[PBEsol ΔSCF on r2SCAN+rVV10 geometries] Mo(110), with half a layer of O in threefold hollows (2×1), surface Mo atom (bonded to 2 O, H and 10 Mo; 1.1 Å below the adsorbate-free surface's top heavy atom) beside reacted HF (split into F (on Mo) and H (on Mo)), coverage 0.89 per nm² (remark: its lab check passed, but had no case like this; other products may be lower): core-level Mo 3d5/2 binding energy (from the Fermi level, calibrated to one measured line) = 228.27 eV, core-level Mo 3d5/2 binding-energy shift (relative to the substrate's own line) = 0.37 eV